Computed values

compound & symmetry & functional & net magnetization [μB per atom] \\
\hline
double perovskite Sr2CaTeO6 & - & r2SCAN & 0.00 \\
NaCd2In6 & No. 136 & r²SCAN+rVV10 & 0.00 \\
wurtzite-stannite Cu2MgSiS4 & - & HSE06 & 0.00 \\
CaTlBi2 & No. 123 & r²SCAN+rVV10 & 0.00 \\